Calculated properties

RuAl(110) (clean surface), surface Ru atom (bonded to H, 6 Al and 4 Ru, and to C and Ga of the adsorbate; 0.2 Å above the adsorbate-free surface's top heavy atom) beside intact adsorbed GaEt3, coverage 1.00 per nm² by r²SCAN+rVV10 (remark: partly dissociated, with a bond stretched by over 18%; at best metastable, as a reacted form is lower) => r(Ru_surf–Ga_ads) 2.67 Å